compound & symmetry & case & method & result \\
\hline
TiMn2Ge (titanium manganese germanide) & Fm-3m, cubic & substitutional Ta impurity at the Ti site (Ta_Ti), 1 in 8 & GGA-PBEsol & density of states within about 0.4 eV of the Fermi energy 0.790 states/eV per atom; DOS spin polarization near E_F -69.61 %; total spin moment per cell 14.54 Bohr magnetons; highest spin moment of any atom 1.131 Bohr magnetons \\
Mg2Au9 & P-1 & neutral Au vacancy (site 2 of 5), 33-atom cell & r²SCAN & density of states within about 0.4 eV of the Fermi energy 0.264 states/eV per atom \\